Simulation summary

Crystal & Symmetry & System & Method & Remark & Result \\
\hline
tetragonal ordered Cd$_{0.25}$Zn$_{0.75}$Se & P-4m2, no. 115 & Zn$_\text{Cd}$ defect, growth conditions giving the lowest defect formation energy & r2SCAN+rVV10 with HSE06 band edges & - & formation energy with Fermi level in mid gap -0.02 eV \\
trigonal ordered CdSe$_{0.5}$S$_{0.5}$ & P3m1, no. 156 & V$_\text{Se}$ defect, growth conditions giving the lowest defect formation energy & r2SCAN+rVV10 with HSE06 band edges & further charges may be stable & formation energy with Fermi level in mid gap 1.06 eV \\
trigonal MnO$_6$PdTe(10-12) surface & P-31c, no. 163 & outermost layer 2 O, subsurface 2 O and PdTe, from the bulk band edges & HSE06 & - & ionization potential 7.55 eV \\
tetragonal germanium(IV) oxide & - & (Ga$_\text{Ge}$ + N$_\text{O}$) complex & HSE06 & Ga_Ge–N_O(+3) has rearranged away from the named sites; the host may rearrange around N_O(+4) & binding energy (positive if they attract) (Ga_Ge(-1) + N_O(+4) → Ga_Ge–N_O(+3)) 2.83 eV \\
L11 AgPt(10-11) surface & - & outermost layer half a layer of Pt, subsurface Ag & r²SCAN & - & tensile surface stress averaged over directions 1.6 N/m \\
monoclinic As$_4$Ba$_2$Sr$_3$ & P2$_1$/c, no. 14 & N$_\text{As}$ defect, 4e (0.4, 0.53, 0.68) & r2SCAN+rVV10 with HSE06 band edges & further charges may be stable & transition level above valence band (+2/0) 0.01 eV; transition level below conduction band (+2/0) 1.28 eV \\
KAsO3 & P212121 & (010) surface, ending in O over O, from the bulk band edges & HSE06 & - & electron affinity 3.73 eV \\
cubic GeSbV$_6$(110) surface & Pm-3, no. 200 & outermost layer half a layer of GeSb, subsurface 2 V & r²SCAN & - & mean surface energy 2.38 J/m²; mean tensile surface stress averaged over directions 3.5 N/m \\
2H-MoTe2 & P63/mmc & F on Te's site & DD-RSH-CAM & - & zero phonon line (electron capture at charge +1) 0.74 eV; relaxation energy (electron capture at charge +1) 0.28 eV; mean phonon energy (electron capture at charge +1) 12 meV; lower bound on the Huang Rhys factor (electron capture at charge +1) 22.4; classical barrier to nonradiative capture (electron capture at charge +1) 0.19 eV; emission peak if radiative (electron capture at charge +1) 0.46 eV \\
MgSi2B12 & Pnma & (101) surface, ending in B over SiB3, from the bulk band edges & r²SCAN & - & ionization potential 5.07 eV \\
langasite-type Al$_3$Ca$_3$NbO$_{14}$Si$_2$ & - & N$_\text{O}$ defect, at (0.09, 0.23, 0.76), Wyckoff 6g, synthesis conditions most conducive to this defect & r2SCAN with HSE06 band edges & - & formation energy with Fermi level in mid gap 2.24 eV \\
rhombohedral B$_9$MgN(01-12) surface & R-3m, no. 166 & outermost layer 4 B, subsurface 2 B, from the bulk band edges & HSE06 & - & ionization potential 6.64 eV \\